DFT results

Pd3PtAu4 [I4/mmm] was studied in r2SCAN, where its palladium 4d density of states at the Fermi energy per eV per palladium atom equals 0.66, its platinum 5d density of states at the Fermi energy per eV per platinum atom equals 0.74 and its gold 5d density of states at the Fermi energy per eV per gold atom equals 0.16.

RhTeS [P21/c] was studied in r2SCAN, where its rhodium 4d density of states at the Fermi energy per eV per rhodium atom equals 0.79, its tellurium 5s density of states at the Fermi energy per eV per tellurium atom equals 0.10, its tellurium 5p density of states at the Fermi energy per eV per tellurium atom equals 0.45 and its sulfur 3p density of states at the Fermi energy per eV per sulfur atom equals 0.53.

Within r2SCAN, AgZrTiS$_4$ [Imm2] is found to have a silver 4d density of states at the Fermi energy per eV per silver atom of 0.021, a zirconium 4d density of states at the Fermi energy per eV per zirconium atom of 0.52, a titanium 3d density of states at the Fermi energy per eV per titanium atom of 1.28 and a sulfur 3p density of states at the Fermi energy per eV per sulfur atom of 0.056.

La$_2$Y$_3$Sn$_4$ [P2$_1$/c] was studied in r2SCAN, where its lanthanum 5d density of states at the Fermi energy per eV per lanthanum atom equals 0.54, its lanthanum 4f density of states at the Fermi energy per eV per lanthanum atom equals 0.074, its yttrium 4d density of states at the Fermi energy per eV per yttrium atom equals 0.66, its tin 5s density of states at the Fermi energy per eV per tin atom equals 0.016 and its tin 5p density of states at the Fermi energy per eV per tin atom equals 0.31.